1. BaTeS3 (Pnma), Zn on Te's site: the study of a defect (r2SCAN+rVV10, against HSE06's band edges) formation energy of the defect with the Fermi level at mid-gap, under growth conditions that favour it 1.62 eV, formation energy of the defect on its preferred site (Fermi level at midgap, most favourable chemical potentials) 1.62 eV
2. γ-Y2Si2O7, Cl_i: the study of a defect (r2SCAN, against HSE06's band edges) formation energy of the defect with the Fermi level at mid-gap, under growth conditions that favour it 2.39 eV, interstitial E_f at EF = Eg/2 (elemental chemical potential) 1.19 eV
3. Cu2GeO3 (Cc, No. 9), Rh_Ge: the study of a defect (r2SCAN, against HSE06's band edges) formation energy of the defect with the Fermi level at mid-gap, under growth conditions that favour it 0.13 eV
4. Ag2SnTe2Se (Cmc2_1, No. 36), H_i: the study of a defect (r2SCAN+rVV10, against HSE06's band edges) formation energy of the defect with the Fermi level at mid-gap, under growth conditions that favour it 1.32 eV
5. Ag2CdSiSe3S (Cm, No. 8), Al_Si: the study of a defect (r2SCAN+rVV10, against HSE06's band edges) formation energy of the defect with the Fermi level at mid-gap, under growth conditions that favour it 0.16 eV
6. Al2GeI8 (C2/m), Be on Al's site: the study of a defect (r2SCAN+rVV10, against HSE06's band edges, with one trapped carrier's self-interaction removed) formation energy of the defect with the Fermi level at mid-gap, under growth conditions that favour it 0.18 eV
7. Mg2HgSe3 (Cc, No. 9), As_Se: the study of a defect (r2SCAN+rVV10, against HSE06's band edges, with one trapped carrier's self-interaction removed) formation energy of the defect with the Fermi level at mid-gap, under growth conditions that favour it 1.48 eV
8. HgGa4Sb4Te (R3m, No. 160), Li_i: the study of a defect (r2SCAN, against HSE06's band edges) formation energy of the defect with the Fermi level at mid-gap, under growth conditions that favour it 0.71 eV, interstitial E_f at EF = Eg/2 (elemental chemical potential) -0.96 eV